ωB97X-D3(BJ) run on gas-phase reaction HfCpCl3 + B(OH)(OSiH3)2 → Hf(OB(OSiH3)2)Cl3 + CpH, second reactant: a molecular model of boron's hydroxyl; surface modeled: silica finished: change in entropy from reactants to products at 298 K and 1 bar = 1.3 J/(mol K), change in zero-point energy on reaction = -5.9 kJ mol⁻¹
r²SCAN+rVV10 run on monoclinic HfO2, space group P21/c, doped with strontium (3.12% of cation sites) and containing 1.56% compensating oxygen vacancies, clamped to the polar phase's (001) plane at -2% biaxial strain, in its own lowest orientation, one quasi-random Hf31SrO63 cell finished: mass per unit volume = 10.281 g/cm³, effective polar optical phonon frequency = 357 1/cm
transition-state theory on RPBE with r²SCAN+rVV10's prefactor run on isolated Ir adatom at an Si-alloyed A-type step edge on Ir(111) (Si in alternate edge sites) (remark: the same calculation in r2SCAN+rVV10 missed its lab check on barriers; the added element's arrangement is assumed; the prefactor is assumed, and may be tenfold off; only a scale, as the barrier is under 3 kT) finished: exchange-mediated step-descent rate per path, 100 °C = 1.8e+11 s⁻¹, exchange-mediated step-descent rate per path, 250 °C = 4.1e+11 s⁻¹, exchange-mediated step-descent rate per path, 400 °C = 6.5e+11 s⁻¹
rev-vdW-DF2 run on SiI4(ads) → SiI3(ads) + I(ads) on TiSi(210) (Si termination, b < c < a setting) (remark: this method missed its lab check; an adsorbate has partly split; it probably has a faster way to split) finished: ETS − EIS, with the adsorbed reactant as initial state = 0.08 eV
harmonic transition-state theory on optB88-vdW//rev-vdW-DF2 run on CHC(O)O* → CC(O)O* + H* on Ru(10-15) (remark: the same calculation in rev-vdW-DF2 missed its lab check on barriers) finished: log10 kf(200 °C) in s⁻¹ = 10.5, log10 kf(300 °C) in s⁻¹ = 11.0, log10 kf(400 °C) in s⁻¹ = 11.4, log10 of the site-normalized backward rate constant in s⁻¹ at unit coverages, 300 °C = 4.7
r²SCAN+rVV10 run on pristine (100) surface of TiN, reaction MoCl5 → MoCl4* + Cl* at a full inhibitor layer of acetylacetone (enol) (bound by Hacac → C5H7O2* + ½ H2; 3.4 per nm²), 1.78 nm² cell (remark: not checked against measurements; the adsorbed precursor is ionized, so this holds only at about one per cell) finished: activation barrier from the adsorbed state = 1.01 eV
r2SCAN run on ZrHfO4 in Pc, Mg_Hf, net spin 1 μB at charge -1 and 0 μB at charge -2 (remark: one charge is never the lowest (negative U); the host also self-traps holes; such energies were too low in their lab check) finished: optical ionization energy (vertical) for hole detrapping from charge -1 = 1.58 eV
r2SCAN run on Al3Ni2 in P-3m1, (0001) facet, D513 structure, 19.4 Å slab, relaxed in the 1×1 cell, cut between atomic planes 1.44 Å apart, with Al outermost on both sides, for the outermost Al atom finished: outward displacement from the ideal bulk position = -0.06 angstrom, displacement parallel to the surface from the ideal bulk site = 0.00 angstrom, partial charge from Bader analysis = 1.30 e, closest Al-Ni contact = 2.39 angstrom
DD-PBE0 on HSE06 geometries run on hexagonal GaN, Cu_Ga, charge +1, spin 3/2, about C3v symmetry, nucleus: Ga with 4 N at 1.93 to 1.98 Å, 3.2 Å from the atom with the most spin, mean of 3 alike (remark: the isotropic part lacks core polarization) finished: isotropic hyperfine parameter a(⁶⁹Ga) = -20.1 MHz, ⁶⁹Ga anisotropic hyperfine parameter b (A∥ = a + 2b) = 1.27 MHz
r2SCAN run on amorphous In-Ga-Zn oxide (In:Ga:Zn = 2:1:1), In atom (with a share of the trapped electrons; neighbours O at 2.07, 2.17 and 2.18 Å; nearest metal In at 2.97 Å; 4.15 Å from the defect) at interstitial H (charge -1; as a hydroxyl; nearest metals Zn at 2.4 Å, Zn at 2.5 Å, In at 2.6 Å, In at 2.8 Å and In at 3.0 Å) (remark: such values missed their lab check, which had only other elements; a learned potential made the glass; metals trap two of the electrons, and in HSE06 such forms are almost never as stable as charge +1) finished: ¹¹⁵In nuclear quadrupole coupling constant (C_Q) = 292 MHz, ηQ = 0.81
LDA run on 8-formula-unit SrTiO3 perovskite supercell with 4 Ba substituted for Sr, one quasi-random cell, (001) film at -2% biaxial strain, space group P42mc, pseudocubic axes a ≤ b (remark: the same calculation in PBEsol on the r2SCAN+rVV10 structure missed its lab check; for one orientation of the dopants) finished: optical dielectric constant along the a axis = 6.33, high-frequency dielectric constant along b = 6.33, ε∞ (E ∥ c) = 5.61
ωB97M-V/SMD//B3LYP-D4 run on aqueous-phase Si–O bond scission by H3PO4 + H3O⁺ in the SiO2 model cluster Si(OSiH3)3-OH, 3 further explicit waters, etchant at 1 mol/L, its parts already together, associative path (remark: this method missed its lab check) finished: electronic part (gas phase) of the Gibbs activation barrier at 25 °C = -57.6 kJ mol⁻¹, continuum solvation component of the Gibbs free energy barrier at 25 °C = 51.6 kJ mol⁻¹, ZPE part of the Gibbs barrier (25 °C) = 2.2 kJ mol⁻¹, thermal enthalpy contribution to the Gibbs free energy of activation at 25 °C = -2.5 kJ mol⁻¹, entropy term (-TΔS) of the free energy barrier at 25 °C = 65.7 kJ mol⁻¹
RPBE//PBE0-D3(BJ) run on gas-phase reaction RuO3 → RuO + O2 (remark: the same calculation in ωB97M-V missed its lab check on main-group barriers; the saddle lies below the separated products; the products need a change of spin) finished: enthalpy of activation at 298 K for a single step = 306.3 kJ mol⁻¹
r²SCAN ΔSCF on r²SCAN+rVV10 geometries run on α-cristobalite SiO2 (101) with silanol number αOH = 4.9 nm⁻² (single silanols), Ru atom (in C5H5Ru; bonded to 5 C, and to 2 O of the surface) of the adsorbed product of the step O-H* + RuCp2 → O-Ru(C5H5)* + CpH, coverage 0.61 per nm² (remark: its lab check passed, but had no case like this; its calibration, in a metal, may not carry over; the product may have lower forms; less sure for a transition metal in a compound) finished: Ru 3d5/2 core ionization energy (relative to the vacuum level of the surface with no adsorbate, calibrated using one experimental peak) = 286.44 eV
HSE06 on r²SCAN+rVV10 geometries run on parallel-stacked MoSe2-on-WSe2 heterobilayer in the AbA CaC configuration, sites lettered from the bottom, anions in capitals, strained to a common lattice (remark: not checked against measurements) finished: calculated energy band gap = 1.66 eV
r²SCAN+rVV10 run on butanal adsorbed on hydroxylated monoclinic HfO2(-111), with 2.3 terminal OH and 2.3 bridging OH per nm², coverage 0.76 per nm², intact (remark: a bond of the surface opens) finished: E_def(surface) = 1.50 eV, E_def(adsorbate) = 1.70 eV, interaction term of the adsorption energy, with adsorbate and surface in their deformed geometries = -4.75 eV, dispersion component of the adsorption energy from the nonlocal correlation functional = -0.38 eV